First-principles data

At the rSCAN level, magnesium lead sulfide (MgPb₃S₄) (C2/m) shows a theoretical minimum vertical band gap of 1.639 eV.
At the PET-MAD-S 1.6 (machine-learned potential) level, BeMgGe2As4 (I-42m) shows a bulk modulus B of 63 GPa.